Simulation summary

a-In–Ga–Zn–O with cation ratio In:Ga:Zn = 3:2:1, O atom (bonded to 3 In and 1 Ga at 1.92 to 2.37 Å), quenched sample no. 3, free of defects / LAK on r2SCAN geometries (remark: such values missed their lab check; a learned potential made the glass; the sign means little, as η is near 1) / ¹⁷O C_Q: -1.85 MHz
a-In–Ga–Zn–O with cation ratio In:Ga:Zn = 1:2:1, O atom (bonded to 2 Ga and 2 Zn at 1.95 to 2.03 Å), quenched sample no. 8, free of defects / LAK on r2SCAN geometries (remark: such values missed their lab check; a learned potential made the glass) / ¹⁷O C_Q: -2.22 MHz